compound; space group; case; theory; remark; result
SnGe₄SiN₈; I4̄; neutral germanium vacancy defect, periodic cell with 28 atoms; r²SCAN+D3(BJ)-ATM; -; calculated energy gap between occupied and unoccupied states 0.515 eV
ZnMg₃Cd₄S₂Te₆; Cm; -; PBEsol; -; formation energy -0.62 eV atom⁻¹
AuLa₂; Pnma; gold-site copper, 1 out of 8; r²SCAN+rVV10; -; substitutional energy 1.55 eV
Pt2CuAl2; P4/mbm; -; r2SCAN; -; DOS near E_F (about ±0.4 eV) 0.227 states/eV per atom
ordered Sn₀.₃₇₅Ge₀.₄₃₇₅Si₀.₁₈₇₅; Pm; neutral antisite germanium on the silicon sublattice (site 2 of 3), 32-site supercell, all Δμ = 0 relative to the elemental phases; r²SCAN+SOC; doubtful: it includes the strain energy of another functional's geometry; energy of formation -0.14 eV
Y4Ag2InGa; R-3m; (11-20) surface, 7.7 Å film; LDA; -; DOS near E_F (about ±0.2 eV) 0.845 states/eV per atom
Zn₈Zr₃Sc; P3m1; zirconium-site tantalum (next to 12 Zn and 4 Zr), 1 out of 9; LDA; -; DOS near E_F (about ±0.4 eV) 0.920 states/eV per atom
ScLu₂YO₆; R3; neutral lutetium vacancy defect (site 1 of 2), periodic cell with 30 atoms; r2SCAN; -; "mean outward relaxation of the nearest neighbours around the defect 0.217 Å; largest host-atom relaxation distance 0.295 Å"
NbYAsO(100) slab; P4/nmm; 3.9 Å thick; r2SCAN; -; DOS near E_F (about ±0.2 eV) 0.535 states/eV per atom
Mo₃WSe₄Te₄; Pmm2; molybdenum-site tantalum (site 3 of 3), 1 out of 6; rVV10; -; substitutional energy -0.12 eV
AlAuSc; P6̄2c; -; PBEsol; -; formation energy -0.81 eV atom⁻¹
Sc₈N₅; R3̄m; neutral scandium interstitial, periodic cell with 52 atoms; r²SCAN-L; -; DOS near E_F (about ±0.4 eV) 0.428 states/eV per atom
RbCsHCl(112̄0) slab; R3m; 6.8 Å thick; HSE06; -; electron affinity χ 0.80 eV
FeKFCl₂; P4/mmm; -; r²SCAN+rVV10; -; max. atomic spin moment m_s 3.424 Bohr magnetons
MgHf2Ir3; P4/mmm; (101) surface, 15.0 Å film; r2SCAN; -; calculated E_g 0.00 eV
Sb₂STe₂; P1̄; neutral tellurium vacancy defect (site 1 of 3), 30-site supercell, all Δμ = 0 relative to the elemental phases; PET-OMat-S+D3(BJ) (machine-learned potential); -; energy of formation 1.30 eV
NiZnAl4; I41/amd; -; HSE06; -; calculated E_g 0.00 eV
BiIn₈As₉; P1; close dopant pair; PBEsol; doubtful; pair interaction energy (negative = attractive) 0.027 eV
ScSb(112̄0) slab; P6₃/mmc; 6.1 Å thick; HSE06; -; calculated direct band gap 0.385 eV
KAuC2; P4/mmm; (110) surface, 9.0 Å film; r2SCAN; -; electron affinity χ 2.87 eV
anti-ThCr2Si2-type BiLa₂O₂; -; neutral bismuth vacancy defect, periodic cell with 25 atoms; WC; -; DOS near E_F (about ±0.4 eV) 0.219 states/eV per atom
V4HfTiO10; Amm2; N substituting for O (next to 1 Hf and 2 V), 1 in 30; r²SCAN+D3(BJ)-ATM; -; "cell spin magnetic moment 23 Bohr magnetons; max. atomic spin moment m_s 1.618 Bohr magnetons"
Ti3MoC4; I4/mmm; -; HSE06; doubtful: it includes the strain energy of another functional's geometry; formation energy -0.80 eV atom⁻¹
Zn₂Ca₃Si₄; C2/m; -; r²SCAN+D4; -; DOS near E_F (about ±0.2 eV) 0.262 states/eV per atom